GGA-PBEsol gives Ba2AgB2S6 in C2/m an average volume per atom of 22.3 Å3/atom.
r²SCAN+SOC predicts that the (101) surface of Pt3Ga in I4/mcm (4.5 Å film) has a calculated energy band gap of 0.00 eV.
r2SCAN meta-GGA gives the (100) surface plane of CaY2Zn2 in P4/mbm (thickness t = 12.3 Å) a specific surface energy of 1.01 J/m^2.
r²SCAN+D3(BJ) predicts that Hf4Ni4Bi3Sb in Fmm2 has a heat of formation of -0.40 eV/atom.